zinc-blende BeS (space group F-43m) by PBE => formation energy -1.1 eV per atom [measured: formation enthalpy -233.9 kJ/mol (298 K)]
Ru2Ir2B3 (space group P63/mmc) by r2SCAN => formation energy -0.3 eV per atom
CaFeSiO$_4$ (space group Pnma, #62) by r2SCAN+U => formation energy -2.8 eV per atom
Tl$_2$Al$_4$Te$_9$ (space group P$\bar{1}$, #2) by r2SCAN+rVV10 => formation energy -0.5 eV per atom